First-principles data

Task: estimate the HSE result for interstitial-type H defect near the boundary of non-crystalline HfO₂ on non-crystalline Al₂O₃ (1.0 Å inside a-Al₂O₃ from interface 1, coordinated by 1 O (q = +1) or by 1 Al and 1 Hf (q = -1)) (remark: one site in one model; a metastable level; the H stays a proton, with its electrons on the stack's own atoms; this method missed its lab check).
Answer: transition level above valence band of amorphous HfO2 (+1/0) 4.98 eV, transition level below conduction band of amorphous HfO2 (+1/0) 0.57 eV, transition level above valence band of amorphous Al2O3 (+1/0) 5.09 eV, transition level below conduction band of amorphous Al2O3 (+1/0) 0.34 eV, transition level above valence band of amorphous HfO2 (0/-1) 2.48 eV and transition level below conduction band of amorphous HfO2 (0/-1) 3.07 eV

Q: What does HSE give for an O vacancy with added 2 F near the interface of amorphous HfO2 on amorphous SiO2 (2.7 Å into the amorphous HfO2 from interface 1) (remark: one site in one model; a metastable level; involves a charge at which the stack's own anions bond to each other; this method missed its lab check)?
A: The transition level above valence band of amorphous HfO2 (+2/+1) is 2.42 eV.